monoclinic Ga1 In1 O4 Zn1 in P2/m, Li–Hf complex (Li<sub>Zn</sub>–Hf<sub>In</sub>), with its cations ordered, in its lowest form at each charge by DFT-HSE06 (remark: the pair may not be bound; the supercell may bias an open shell's anisotropy; not checked against measurements) → slope of the formation energy with tensile biaxial strain in the (001) plane (charge +2, Fermi level at the valence band top) 107 meV/%, slope of the formation energy with tensile strain under uniaxial stress along [100] (charge +2, Fermi level at the valence band top) 0 meV/%
monoclinic HfO<sub>2</sub> in P2<sub>1</sub>/c, Os on the Hf site (Os<sub>Hf</sub>), in its lowest form at each charge by DD-r2SCAN (remark: the supercell may bias an open shell's anisotropy; not checked against measurements) → slope of the formation energy with tensile biaxial strain in the (001) plane (charge +1, Fermi level at the valence band top) 141 meV/%, slope of the formation energy with tensile strain under uniaxial stress along [100] (charge +1, Fermi level at the valence band top) 44 meV/%
cubic Mg1 O1 in Fm-3m, Zr on the Mg site (Zr<sub>Mg</sub>), in its lowest form at each charge by DFT-HSE06 (remark: the supercell may bias an open shell's anisotropy; not checked against measurements) → slope of the formation energy with tensile biaxial strain in the (001) plane (charge +1, Fermi level at the valence band top, minimum over orientations) -164 meV/%, slope of the formation energy with tensile biaxial strain in the (001) plane (charge +1, Fermi level at the valence band top, maximum over orientations) -116 meV/%, slope of the formation energy with tensile strain under uniaxial stress along [110] (charge +1, Fermi level at the valence band top, minimum over orientations) -78 meV/%, slope of the formation energy with tensile strain under uniaxial stress along [110] (charge +1, Fermi level at the valence band top, maximum over orientations) -55 meV/%
α-Al2O3 in R-3c, As on O's site, in its lowest form at each charge by DFT-HSE06 (remark: the supercell may bias an open shell's anisotropy; not checked against measurements) → slope of the formation energy with tensile biaxial strain in the (001) plane (charge 0) -527 meV/%, slope of the formation energy with tensile strain under uniaxial stress along [100] (charge 0, minimum over orientations) -209 meV/%, slope of the formation energy with tensile strain under uniaxial stress along [100] (charge 0, maximum over orientations) -173 meV/%
β-Ga2O3 in C2/m, Li on Ga's site next to interstitial H, in its lowest form at each charge by DFT-HSE06 (remark: the supercell may bias an open shell's anisotropy; not checked against measurements) → slope of the formation energy with tensile biaxial strain in the (001) plane (charge +1, Fermi level at the valence band top) -157 meV/%, slope of the formation energy with tensile strain under uniaxial stress along [100] (charge +1, Fermi level at the valence band top) -103 meV/%